Sc6IrO12 [R-3, No. 148]
functional: r2SCAN+D3(BJ)
magnetic moment per atom: 0.16 μB per atom

ordered MgBr0.5I1.5 [Pm, No. 6], two-dimensional (2D) nanosheet, 2 layers thick
functional: HSE06+D3
calculated energy band gap: 4.60 eV

Nb2Sn2S7Se [P3m1, No. 156], neutral point defect S_Sn (site 2 of 2), 36-atom supercell, referenced to the pure elements
functional: HSE06+D3(BJ)
remark: doubtful: it includes the strain energy of another functional's geometry
energy of formation: 3.33 eV

ZrAgAl [I4mm], (100) surface, 10.6 Å film
functional: DFT (LDA)
WF: 4.11 eV